First-principles data

A neutral silicon vacancy in ZrScSi (P4/nmm, no. 129) (24-atom cell) was studied in vdW-DF-cx, where its density of states within about 0.4 eV of the Fermi level equals 0.904 states/eV per atom.